Relaxed structures from a DFT study of S on C's site near the interface of SiO2 on the polar faces of 4H-SiC

They can include metastable forms and reference structures, such as a clean host or a free molecule. Learned potentials proposed many of the starting structures, and made any amorphous part.

A periodic cell (C90H8O63SSi120, charge +1, net moment 1 μB), relaxed in r2SCAN:
282
Lattice="11.0972 0 0 -0.4268 11.089 0 -0.8096 0.6209 25.9901" pbc="T T T"
C 4.058 4.634 0.492
C 4.924 1.635 0.64
C 3.17 7.622 0.616
C 7.958 1.036 0.721
C 1.883 2.379 0.744
C 0.97 5.297 0.713
C 6.157 6.86 0.686
C 8.276 9.021 0.692
C 2.315 10.555 0.743
C 10.849 0.106 0.75
C 10.011 3.047 0.771
C 7.03 3.885 0.761
C 9.181 6.061 0.8
C 0.182 8.285 0.788
C 5.3 9.813 0.77
Si 3.621 2.898 1.219
Si 2.752 5.851 1.153
Si 6.592 2.171 1.329
Si 5.736 5.127 1.275
Si 7.852 7.316 1.337
Si 4.876 8.082 1.316
Si 1.894 8.814 1.325
Si 7.031 10.316 1.251
Si 4.029 11.039 1.345
Si 1.457 0.657 1.36
Si 0.603 3.575 1.365
Si 8.735 4.312 1.372
Si -0.227 6.581 1.417
Si 9.982 9.494 1.361
Si 9.631 1.36 1.477
C 3.617 2.896 3.15
C 2.748 5.84 3.111
C 1.467 0.665 3.244
C 6.593 2.147 3.22
C 0.617 3.606 3.247
C 8.734 4.352 3.248
C 5.727 5.108 3.18
C 7.874 7.315 3.221
C 4.877 8.068 3.203
C 1.903 8.802 3.217
C 9.999 9.517 3.245
C 7.033 10.307 3.177
C 4.033 11.032 3.227
C 9.6 1.384 3.315
C -0.223 6.568 3.274
Si 6.17 0.425 3.84
Si 3.183 1.176 3.836
Si 5.308 3.384 3.822
Si 2.338 4.124 3.802
Si 7.437 5.59 3.836
Si 4.447 6.337 3.804
Si 1.495 7.068 3.832
Si 6.591 8.567 3.817
Si 3.605 9.303 3.845
Si 0.208 1.892 3.9
Si 8.298 2.629 3.87
Si 10.443 4.84 3.872
Si 9.58 7.8 3.871
Si 0.617 10.022 3.861
Si 8.726 10.747 3.878
C 6.17 0.414 5.74
C 3.183 1.17 5.745
C 5.312 3.378 5.728
C 2.34 4.124 5.719
C 7.442 5.593 5.733
C 4.453 6.339 5.714
C 1.492 7.07 5.732
C 6.589 8.562 5.723
C 3.607 9.3 5.746
C 0.199 1.895 5.779
C 8.298 2.629 5.755
C 10.442 4.847 5.756
C 9.583 7.805 5.758
C 0.621 10.027 5.761
C 8.725 10.752 5.764
Si 5.73 5.109 6.342
Si 7.864 7.324 6.347
Si 4.884 8.061 6.349
Si 1.478 0.667 6.38
Si 9.579 1.393 6.367
Si 6.588 2.137 6.353
Si 3.61 2.893 6.36
Si 0.638 3.626 6.362
Si 8.728 4.359 6.355
Si 2.761 5.842 6.364
Si -0.218 6.576 6.354
Si 1.906 8.793 6.367
Si 10.01 9.528 6.382
Si 7.018 10.274 6.372
Si 4.036 11.023 6.365
C 9.578 1.391 8.248
C 6.587 2.13 8.242
C 0.643 3.627 8.247
C 8.732 4.358 8.24
C 5.729 5.111 8.232
C -0.214 6.581 8.235
C 7.862 7.332 8.23
C 1.475 0.672 8.278
C 3.61 2.89 8.266
C 2.758 5.842 8.27
C 4.886 8.058 8.252
C 1.905 8.792 8.265
C 10.013 9.534 8.275
C 7.02 10.278 8.272
C 4.034 11.02 8.279
Si 10.038 3.107 8.838
Si 6.996 3.862 8.824
Si 9.162 6.115 8.816
Si 7.876 0.917 8.896
Si 4.888 1.669 8.892
Si 1.908 2.403 8.906
Si 4.036 4.612 8.899
Si 1.048 5.346 8.895
Si 6.166 6.828 8.88
Si 3.188 7.565 8.905
Si 0.197 8.297 8.891
Si 8.3 9.043 8.893
Si 5.321 9.771 8.882
Si 2.315 10.517 8.878
Si -0.666 11.265 8.896
C 10.049 3.095 10.706
C 6.987 3.85 10.682
C 9.16 6.123 10.669
C 7.88 0.922 10.816
C 4.887 1.672 10.84
C 1.907 2.412 10.824
C 4.043 4.609 10.809
C 1.043 5.341 10.806
C 6.166 6.828 10.786
C 3.193 7.565 10.822
C 0.197 8.293 10.789
C 8.3 9.046 10.798
C 5.323 9.773 10.804
C 2.31 10.519 10.786
C -0.666 11.274 10.798
Si 8.735 4.36 11.098
Si 4.025 11.008 11.232
Si 1.465 0.687 11.405
Si 9.588 1.428 11.443
Si 6.622 2.17 11.432
Si 5.77 5.091 11.391
Si 2.756 5.828 11.437
Si -0.261 6.559 11.395
Si 7.881 7.299 11.39
Si 1.896 8.784 11.429
Si 10.023 9.539 11.397
Si 7.034 10.282 11.431
Si 3.594 2.916 11.48
Si 0.598 3.626 11.45
Si 4.9 8.048 11.471
C 8.742 4.35 12.823
C 1.45 0.693 13.277
C 5.817 5.065 13.276
C 2.766 5.828 13.32
C -0.294 6.523 13.3
C 7.907 7.272 13.291
C 1.836 8.772 13.308
C 10.035 9.553 13.272
C 7.059 10.272 13.335
C 9.57 1.45 13.431
C 6.65 2.205 13.383
C 0.55 3.623 13.415
C 4.954 8.014 13.413
C 3.583 2.964 13.457
S 4.013 10.919 13.467
Si 7.635 5.441 13.805
Si 8.379 2.908 13.887
Si 10.191 4.803 13.856
Si 4.529 6.265 13.941
Si 1.415 7.027 13.917
Si 9.603 7.807 13.862
Si 0.624 10.042 13.908
Si 8.774 10.762 13.94
Si 2.992 1.341 14.043
Si 0.182 1.886 14.012
Si 5.359 3.42 13.983
Si 2.222 4.219 14.035
Si 6.672 8.511 13.98
Si 6.435 0.51 14.056
Si 3.408 8.623 14.271
C 8.722 4.412 15.156
H 1.23 7.087 15.367
O 9.541 7.945 15.493
O 6.132 0.459 15.624
O 5.514 3.594 15.614
O 4.791 6.121 15.569
O 6.989 8.568 15.611
O 0.685 10.223 15.551
O 8.746 10.512 15.572
O 2.889 1.137 15.651
O 0.373 1.647 15.672
O 1.989 4.479 15.656
O 3.28 8.991 15.855
H 8.702 4.446 16.243
Si 8.49 9.002 16.155
Si 1.481 0.552 16.276
Si 5.179 4.881 16.551
H 10.379 1.791 17.124
Si 2.379 5.088 17.121
Si 6.226 0.737 17.216
O 2.404 6.706 17.161
Si 3.027 8.196 17.279
O 7.449 1.771 17.374
O 3.863 4.526 17.419
O 6.264 5.261 17.677
O 8.745 8.959 17.721
O 4.873 1.446 17.763
O 4.502 8.116 17.915
O 6.033 10.368 17.888
O 1.224 11.476 17.86
O 10.016 1.529 17.981
O 2.022 9.046 18.211
O 1.472 4.507 18.323
Si 8.612 2.156 18.433
O 8.729 3.779 18.533
O 8.952 6.489 18.721
Si 5.559 9.04 18.706
Si 8.391 7.992 18.97
Si 1.45 10.329 19.021
O 6.779 8.057 19.081
Si 4.549 2.203 19.173
O 2.985 2.574 19.311
Si 5.884 5.027 19.281
O 5.485 3.471 19.43
Si 8.709 5.081 19.505
Si 1.865 3.672 19.675
H 4.83 5.92 19.749
O 0.022 10.085 19.708
O 8.16 1.45 19.814
O 4.847 9.548 20.046
O 0.516 2.97 20.231
O 7.232 5.223 20.154
O 2.495 10.684 20.222
O 4.983 1.148 20.305
O 9.039 8.606 20.3
O 9.815 4.874 20.654
Si 4.05 10.767 20.722
O 2.418 4.657 20.867
Si 10.063 9.714 20.872
Si 8.652 1.183 21.326
Si -0.519 3.606 21.322
O 9.22 10.994 21.381
O 1.045 6.712 21.743
O 9.504 2.497 21.757
O -0.239 9.037 22.105
O 7.328 0.959 22.241
Si 1.649 5.264 22.17
O 4.502 10.683 22.27
O 0.415 4.231 22.511
Si 0.19 7.637 22.763
Si 5.614 11.535 23.103
O 9.96 6.792 23.193
O 2.54 5.539 23.492
O 5.223 1.585 23.863
O 8.83 4.456 24.087
O 1.139 7.906 24.052
O 4.077 3.702 24.208
O 9.771 2.029 24.31
O 5.086 5.983 24.303
O 3.936 8.175 24.258
O 6.678 8.245 24.264
O 2.385 10.108 24.321
O 8.706 10.371 24.324
O 6.158 10.653 24.327
O -0.004 11.227 24.32
O 2.613 1.578 24.355
Si 9.586 5.873 24.461
Si 3.676 5.184 24.594
Si 4.056 2.212 24.751
Si 5.324 7.509 24.806
Si 2.442 8.555 24.756
Si 7.318 9.664 24.83
Si 1.496 11.311 24.889
Si 9.632 11.62 24.876
Si 8.799 3.119 25.033
O 7.45 2.134 25.314
O -0.097 5.658 25.274
O 8.546 6.762 25.343
H 0.992 3.011 25.639
H 6.254 4.494 25.656
H -0.648 8.859 25.682
H 4.455 10.443 25.668

A periodic cell (C90H8O63SSi120), relaxed in r2SCAN:
282
Lattice="11.0972 0 0 -0.4268 11.089 0 -0.8096 0.6209 25.9901" pbc="T T T"
C 4.064 4.63 0.495
C 4.93 1.631 0.635
C 3.174 7.619 0.614
C 10.853 0.104 0.749
C 7.963 1.033 0.719
C 1.888 2.377 0.743
C 0.974 5.295 0.712
C 6.162 6.857 0.684
C 8.28 9.019 0.688
C 2.32 10.553 0.741
C 10.015 3.045 0.77
C 7.036 3.883 0.759
C 9.185 6.06 0.801
C 0.186 8.282 0.785
C 5.305 9.81 0.768
Si 3.626 2.894 1.221
Si 2.756 5.848 1.155
Si 6.598 2.169 1.329
Si 5.742 5.124 1.278
Si 7.857 7.314 1.337
Si 4.881 8.079 1.317
Si 1.898 8.812 1.326
Si 7.036 10.314 1.253
Si 4.035 11.037 1.345
Si 1.462 0.655 1.362
Si 0.608 3.573 1.367
Si 8.74 4.311 1.374
Si -0.223 6.579 1.418
Si 9.987 9.492 1.362
Si 9.636 1.357 1.478
C 3.623 2.894 3.147
C 2.754 5.839 3.109
C 1.473 0.663 3.242
C 6.599 2.146 3.216
C 0.623 3.604 3.245
C 8.74 4.352 3.245
C 5.734 5.107 3.177
C 7.88 7.314 3.219
C 4.883 8.066 3.2
C 1.909 8.8 3.214
C 10.005 9.515 3.243
C 7.039 10.306 3.173
C 4.039 11.031 3.224
C 9.607 1.382 3.312
C -0.217 6.567 3.272
Si 6.176 0.423 3.841
Si 3.189 1.174 3.839
Si 5.315 3.382 3.824
Si 2.344 4.122 3.804
Si 7.443 5.59 3.838
Si 4.453 6.336 3.805
Si 1.501 7.068 3.834
Si 6.596 8.566 3.82
Si 3.611 9.3 3.846
Si 0.215 1.891 3.903
Si 8.305 2.628 3.87
Si 10.45 4.84 3.875
Si 9.587 7.8 3.873
Si 0.624 10.021 3.863
Si 8.732 10.745 3.88
C 6.178 0.413 5.734
C 3.191 1.169 5.742
C 8.307 2.629 5.749
C 5.32 3.378 5.724
C 2.348 4.123 5.715
C 7.449 5.594 5.729
C 4.46 6.338 5.709
C 1.499 7.07 5.729
C 6.596 8.562 5.72
C 3.613 9.297 5.74
C 0.208 1.895 5.776
C 10.45 4.848 5.754
C 9.591 7.806 5.756
C 0.629 10.026 5.759
C 8.732 10.751 5.761
Si 5.737 5.109 6.343
Si 7.872 7.325 6.35
Si 1.487 0.668 6.386
Si 9.587 1.392 6.37
Si 6.597 2.136 6.353
Si 3.619 2.892 6.367
Si 0.646 3.627 6.368
Si 8.735 4.36 6.357
Si 2.768 5.842 6.365
Si -0.21 6.577 6.359
Si 4.89 8.06 6.353
Si 1.913 8.793 6.373
Si 10.018 9.53 6.387
Si 7.024 10.274 6.376
Si 4.043 11.02 6.366
C 9.587 1.391 8.241
C 6.599 2.128 8.232
C 0.652 3.629 8.246
C 8.738 4.361 8.232
C 5.736 5.113 8.226
C -0.205 6.584 8.235
C 7.871 7.335 8.226
C 1.485 0.674 8.274
C 3.622 2.889 8.264
C 2.765 5.843 8.26
C 4.893 8.057 8.251
C 1.915 8.793 8.266
C 10.022 9.539 8.273
C 7.028 10.279 8.269
C 4.043 11.013 8.266
Si 10.044 3.107 8.838
Si 7.001 3.86 8.82
Si 9.171 6.117 8.817
Si 7.888 0.919 8.9
Si 4.901 1.658 8.888
Si 1.918 2.404 8.919
Si 4.041 4.617 8.903
Si 1.062 5.349 8.902
Si 6.175 6.83 8.879
Si 3.194 7.559 8.912
Si 0.205 8.302 8.895
Si 8.311 9.047 8.896
Si 5.328 9.771 8.888
Si 2.325 10.521 8.887
Si -0.654 11.272 8.906
C 10.047 3.099 10.692
C 6.989 3.849 10.67
C 9.169 6.129 10.665
C 7.896 0.922 10.813
C 4.91 1.65 10.804
C 1.921 2.423 10.822
C 4.049 4.622 10.799
C 1.056 5.353 10.805
C 6.178 6.833 10.779
C 3.197 7.557 10.827
C 0.205 8.305 10.787
C 8.313 9.052 10.795
C 5.334 9.767 10.807
C 2.321 10.525 10.786
C -0.65 11.287 10.8
Si 8.736 4.361 11.09
Si 4.035 11.006 11.263
Si 1.484 0.706 11.441
Si 6.628 2.164 11.429
Si 0.592 3.64 11.448
Si 5.776 5.092 11.384
Si -0.249 6.568 11.394
Si 7.893 7.307 11.388
Si 1.907 8.791 11.422
Si 10.035 9.558 11.403
Si 7.046 10.286 11.434
Si 9.604 1.437 11.462
Si 3.637 2.909 11.472
Si 2.76 5.82 11.487
Si 4.903 8.041 11.461
C 8.716 4.368 12.812
C 1.452 0.717 13.29
C 3.712 2.983 13.322
C 0.471 3.676 13.338
C 5.835 5.089 13.264
C -0.297 6.554 13.295
C 7.91 7.29 13.286
C 1.868 8.776 13.303
C 10.052 9.573 13.276
C 7.071 10.27 13.334
C 9.586 1.47 13.445
C 6.675 2.199 13.374
C 2.751 5.816 13.403
C 4.93 8.003 13.421
S 3.969 11.028 13.486
Si 10.175 4.827 13.818
Si 7.632 5.457 13.801
Si 8.39 2.912 13.878
Si 5.374 3.419 13.919
Si 4.526 6.23 13.93
Si 1.401 7.032 13.923
Si 9.606 7.837 13.857
Si 0.65 10.081 13.911
Si 8.789 10.788 13.943
Si 6.422 0.503 14.041
Si 0.232 1.94 14.043
Si 6.672 8.516 13.982
Si 3.504 8.959 14.115
Si 2.131 4.062 14.151
Si 2.689 1.793 14.272
C 8.726 4.434 15.14
H 1.244 7.19 15.366
O 9.534 7.952 15.492
O 6.149 0.443 15.622
O 5.493 3.588 15.568
O 4.752 6.125 15.563
O 6.984 8.572 15.615
O 0.693 10.174 15.564
O 8.743 10.519 15.577
O 2.907 1.025 15.73
O 0.292 1.558 15.72
O 1.724 4.662 15.696
O 3.302 8.832 15.715
H 8.717 4.472 16.227
Si 8.488 9.01 16.151
Si 1.46 0.511 16.298
Si 5.107 4.849 16.51
H 10.354 1.673 17.124
Si 2.289 5.12 17.131
Si 6.225 0.761 17.201
O 2.413 6.73 17.234
Si 3.059 8.201 17.212
O 3.763 4.464 17.321
O 7.437 1.806 17.363
O 6.177 5.23 17.658
O 8.739 8.96 17.723
O 4.872 1.462 17.762
O 4.541 8.166 17.832
O 6.056 10.412 17.912
O 1.144 11.471 17.898
O 9.996 1.522 18.015
O 2.095 9.111 18.132
Si 8.597 2.168 18.428
O 1.445 4.56 18.394
O 8.714 3.789 18.537
O 8.93 6.49 18.727
Si 5.562 9.068 18.682
Si 8.375 7.996 18.966
Si 1.447 10.31 19.006
O 6.765 8.071 19.081
Si 4.51 2.202 19.168
O 2.941 2.561 19.308
Si 5.828 5.031 19.262
O 5.411 3.487 19.457
Si 8.671 5.085 19.507
Si 1.843 3.673 19.697
H 4.782 5.94 19.724
O 0.035 9.976 19.695
O 8.126 1.479 19.816
O 4.817 9.542 20.019
O 7.182 5.231 20.129
O 2.467 10.662 20.236
O 4.943 1.145 20.303
O 0.487 2.981 20.254
O 9.009 8.594 20.313
O 9.756 4.874 20.681
Si 4.027 10.757 20.71
O 2.416 4.621 20.915
Si 10.056 9.691 20.86
Si 8.645 1.177 21.309
Si -0.554 3.613 21.336
O 9.233 11 21.335
O 9.483 2.489 21.772
O 1.045 6.705 21.754
O -0.262 9.032 22.116
O 7.329 0.926 22.233
Si 1.633 5.252 22.192
O 4.498 10.665 22.256
O 0.378 4.242 22.528
Si 0.185 7.636 22.766
Si 5.609 11.518 23.09
O 9.957 6.789 23.196
O 2.519 5.526 23.519
O 5.22 1.574 23.849
O 8.827 4.453 24.088
O 1.138 7.91 24.052
O 4.088 3.699 24.208
O 9.78 2.031 24.316
O 5.081 5.983 24.3
O 3.938 8.175 24.256
O 6.68 8.241 24.262
O 2.388 10.109 24.32
O 8.703 10.377 24.319
O 6.151 10.643 24.322
O -0.001 11.224 24.32
O 2.615 1.578 24.354
Si 9.587 5.868 24.463
Si 3.675 5.177 24.602
Si 4.062 2.207 24.747
Si 5.324 7.507 24.806
Si 2.444 8.554 24.757
Si 7.318 9.662 24.828
Si 1.498 11.31 24.89
Si 9.635 11.62 24.877
Si 8.802 3.116 25.035
O 7.453 2.131 25.311
O -0.095 5.656 25.274
O 8.546 6.758 25.342
H 0.997 3.01 25.638
H 6.26 4.493 25.654
H -0.643 8.857 25.68
H 4.461 10.441 25.666

A periodic cell (C90H8O63SSi120), relaxed in r2SCAN:
282
Lattice="11.0972 0 0 -0.4268 11.089 0 -0.8096 0.6209 25.9901" pbc="T T T"
C 4.056 4.655 0.478
C 4.926 1.654 0.631
C 3.166 7.648 0.605
C 7.956 1.061 0.717
C 1.88 2.405 0.74
C 0.968 5.323 0.709
C 6.155 6.885 0.678
C 8.274 9.046 0.691
C 2.313 10.583 0.74
C 10.846 0.131 0.751
C 10.007 3.074 0.769
C 7.029 3.913 0.756
C 9.181 6.089 0.795
C 0.181 8.312 0.783
C 5.297 9.838 0.769
Si 2.751 5.876 1.146
Si 3.621 2.921 1.212
Si 6.592 2.198 1.326
Si 5.734 5.153 1.27
Si 7.85 7.342 1.335
Si 4.873 8.107 1.312
Si 1.893 8.841 1.323
Si 7.029 10.342 1.251
Si 4.028 11.065 1.345
Si 1.455 0.684 1.361
Si 0.6 3.602 1.364
Si 8.733 4.342 1.37
Si -0.228 6.608 1.415
Si 9.981 9.52 1.363
Si 9.629 1.386 1.476
C 3.618 2.927 3.142
C 2.75 5.872 3.102
C 1.468 0.695 3.242
C 6.594 2.179 3.214
C 0.617 3.637 3.242
C 8.735 4.386 3.242
C 5.727 5.14 3.172
C 7.875 7.345 3.218
C 4.877 8.098 3.197
C 1.905 8.832 3.212
C 10.001 9.546 3.244
C 7.034 10.338 3.173
C 4.033 11.063 3.224
C 9.602 1.414 3.31
C -0.222 6.6 3.269
Si 6.171 0.457 3.839
Si 3.184 1.207 3.836
Si 5.309 3.417 3.819
Si 2.338 4.157 3.798
Si 7.437 5.622 3.836
Si 4.447 6.368 3.803
Si 1.497 7.1 3.832
Si 6.591 8.598 3.818
Si 3.607 9.334 3.846
Si 0.21 1.924 3.9
Si 8.301 2.662 3.866
Si 10.445 4.873 3.873
Si 9.582 7.831 3.873
Si 0.62 10.053 3.863
Si 8.727 10.778 3.88
C 6.174 0.45 5.733
C 3.187 1.207 5.739
C 8.306 2.667 5.744
C 5.316 3.417 5.72
C 2.342 4.165 5.709
C 7.444 5.628 5.729
C 4.455 6.375 5.71
C 1.495 7.107 5.729
C 6.591 8.597 5.719
C 3.61 9.335 5.742
C 0.204 1.932 5.774
C 10.446 4.885 5.752
C 9.587 7.839 5.757
C 0.626 10.061 5.758
C 8.73 10.787 5.761
Si 6.597 2.176 6.344
Si 5.732 5.147 6.346
Si 1.484 0.703 6.382
Si 9.584 1.429 6.367
Si 3.61 2.935 6.354
Si 0.642 3.665 6.363
Si 8.732 4.396 6.355
Si 2.764 5.882 6.37
Si -0.212 6.614 6.362
Si 7.866 7.36 6.351
Si 4.886 8.097 6.356
Si 1.912 8.828 6.375
Si 10.016 9.563 6.387
Si 7.021 10.31 6.374
Si 4.04 11.059 6.369
C 9.585 1.431 8.241
C 6.603 2.175 8.219
C 3.608 2.942 8.245
C 0.649 3.669 8.244
C 8.74 4.399 8.232
C 5.731 5.155 8.231
C -0.204 6.623 8.24
C 7.864 7.372 8.227
C 1.481 0.711 8.271
C 2.763 5.889 8.272
C 4.888 8.097 8.253
C 1.915 8.831 8.265
C 10.022 9.572 8.274
C 7.027 10.316 8.265
C 4.042 11.064 8.274
Si 10.045 3.147 8.838
Si 7.003 3.907 8.819
Si 9.168 6.157 8.816
Si -0.232 0.215 8.897
Si 7.882 0.956 8.89
Si 4.898 1.732 8.86
Si 1.914 2.442 8.903
Si 4.037 4.659 8.906
Si 1.06 5.387 8.906
Si 6.167 6.873 8.895
Si 3.194 7.61 8.931
Si 0.212 8.341 8.909
Si 8.308 9.082 8.895
Si 5.328 9.808 8.892
Si 2.32 10.554 8.889
C 10.058 3.135 10.702
C 6.999 3.904 10.672
C 9.168 6.167 10.662
C 7.889 0.962 10.804
C 4.907 1.767 10.753
C 1.915 2.451 10.816
C 4.041 4.666 10.818
C 1.058 5.382 10.816
C 6.164 6.882 10.796
C 3.198 7.61 10.848
C 0.222 8.344 10.802
C 8.31 9.085 10.793
C 5.329 9.816 10.8
C 2.323 10.563 10.782
C -0.659 11.314 10.793
Si 8.745 4.405 11.092
Si 4.05 11.113 11.188
Si 1.478 0.72 11.402
Si 9.596 1.464 11.442
Si 6.628 2.217 11.405
Si 5.776 5.142 11.397
Si -0.25 6.607 11.392
Si 7.883 7.339 11.392
Si 10.034 9.578 11.399
Si 7.037 10.318 11.426
Si 3.608 2.959 11.461
Si 0.608 3.663 11.453
Si 2.763 5.889 11.481
Si 1.932 8.829 11.514
Si 4.881 8.1 11.552
C 8.75 4.384 12.816
C 1.455 0.713 13.273
C 6.66 2.23 13.347
C 5.824 5.093 13.283
C -0.294 6.56 13.271
C 7.906 7.306 13.289
C 10.043 9.588 13.269
C 7.064 10.291 13.327
S 4.031 10.975 13.303
C 9.579 1.48 13.431
C 3.59 2.989 13.434
C 0.563 3.652 13.415
C 2.771 5.885 13.389
C 1.89 8.791 13.402
C 4.914 8.039 13.494
Si 10.201 4.841 13.844
Si 7.641 5.474 13.8
Si 9.605 7.839 13.841
Si 8.382 2.936 13.87
Si 0.648 10.046 13.919
Si 8.774 10.786 13.935
Si 6.404 0.527 14.002
Si 3.026 1.341 14.003
Si 0.199 1.906 14.014
Si 5.369 3.429 13.958
Si 4.552 6.292 13.982
Si 1.389 7.073 13.97
Si 6.644 8.529 13.997
Si 2.237 4.241 14.051
Si 3.506 9.043 14.628
C 8.729 4.443 15.145
H 1.035 6.898 15.381
O 9.56 7.966 15.475
O 6.118 0.495 15.573
O 2.911 1.164 15.617
O 5.537 3.524 15.595
O 4.77 6.015 15.607
O 7.007 8.579 15.622
O 0.685 10.239 15.563
O 8.752 10.532 15.57
O 0.396 1.66 15.679
O 2 4.406 15.682
O 2.962 7.952 15.781
Si 8.509 9.016 16.14
H 8.709 4.471 16.231
Si 1.522 0.562 16.261
Si 5.152 4.767 16.564
H 10.392 1.738 17.113
Si 6.181 0.678 17.171
Si 2.337 4.826 17.217
O 7.44 1.664 17.38
O 3.861 4.328 17.443
Si 2.878 7.852 17.376
O 2.247 6.382 17.627
O 4.862 1.432 17.749
O 6.232 5.144 17.702
O 8.773 8.945 17.709
O 5.912 10.286 17.827
O 1.287 11.434 17.844
O 4.391 8.016 17.928
O 10.022 1.483 17.971
O 1.928 8.921 18.142
O 1.427 4.052 18.305
Si 8.607 2.096 18.405
O 8.708 3.724 18.479
Si 5.504 8.933 18.643
O 8.964 6.444 18.711
Si 8.384 7.951 18.922
O 6.767 7.971 18.951
Si 1.46 10.236 18.963
Si 4.59 2.094 19.212
Si 5.89 4.927 19.308
O 3.031 2.387 19.504
O 5.495 3.376 19.518
Si 8.723 5.017 19.463
O 0.027 10.06 19.677
O 8.17 1.423 19.807
Si 1.845 3.438 19.752
H 4.843 5.824 19.79
O 7.26 5.152 20.147
O 4.912 9.394 20.065
O 2.549 10.536 20.151
O 5.09 0.975 20.252
O 9.003 8.587 20.265
O 0.515 2.755 20.375
O 9.86 4.77 20.581
Si 4.092 10.625 20.687
O 2.342 4.562 20.849
Si 10.053 9.684 20.825
Si 8.63 1.137 21.319
Si -0.545 3.52 21.354
O 9.221 10.964 21.361
O 1.041 6.669 21.731
O 9.427 2.468 21.804
O -0.241 9.005 22.056
O 7.299 0.886 22.218
Si 1.614 5.208 22.156
O 4.486 10.593 22.259
O 0.364 4.206 22.533
Si 0.199 7.622 22.735
Si 5.579 11.485 23.078
O 9.963 6.794 23.181
O 2.529 5.479 23.468
O 5.176 1.548 23.811
O 1.157 7.913 24.016
O 8.815 4.481 24.089
O 4.144 3.715 24.217
O 9.774 2.061 24.328
O 5.069 6.017 24.283
O 3.936 8.213 24.251
O 6.681 8.262 24.261
O 2.369 10.138 24.314
O 8.693 10.406 24.322
O 6.136 10.66 24.337
O -0.012 11.251 24.318
O 2.597 1.618 24.358
Si 9.585 5.891 24.458
Si 3.677 5.187 24.578
Si 4.062 2.219 24.739
Si 2.438 8.582 24.744
Si 5.318 7.536 24.8
Si 7.312 9.684 24.832
Si 1.487 11.343 24.888
Si 9.626 11.647 24.88
Si 8.789 3.145 25.035
O 7.435 2.163 25.306
O -0.097 5.682 25.269
O 8.552 6.792 25.337
H 0.986 3.037 25.635
H 6.252 4.521 25.651
H -0.65 8.888 25.678
H 4.452 10.471 25.667
